First-principles data

Task: estimate the derived from the filling of voids (a learned potential's choice of filling) result for MnFeNbO6 (space group R3) (element: Li).
Answer: capacity on filling it with Li 87 mAh/g